DFT results

When RbAlS2 (Immm) is calculated with DFT-PBEsol, the average volume per atom is 28 A^3/atom.
We ran DFT-HSE06 on ZrSiGe2 (Pmm2) (remark: without LO-TO splitting) and found that its top zone-centre optical mode is 357 1/cm.